Calculated properties

P63/mmc AgCoO2(0001) on F-43m BN(111)B was studied in r2SCAN+rVV10 with HSE06 band edges, where its valence offset (film less substrate) equals 1.10 eV and its conduction offset (film less substrate) equals -1.90 eV. Within r2SCAN+rVV10 with HSE06 band edges, hexagonal Si3N4(10-10) with a GaAs(110) overlayer, coincidence cell 2 is found to have a valence offset (film less substrate) of 1.15 eV and a conduction offset (film less substrate) of -3.34 eV. hexagonal GaN(10-10) with a Ba3P4(010) overlayer was studied in r2SCAN+rVV10 with HSE06 band edges, where its valence offset (film less substrate) equals 1.51 eV and its conduction offset (film less substrate) equals -0.620 eV. Fm-3m SrF2(110) on F-43m VFeSb(110) was studied in r2SCAN+rVV10 with HSE06 band edges, where its valence offset (film less substrate) equals -5.75 eV and its conduction offset (film less substrate) equals 1.88 eV.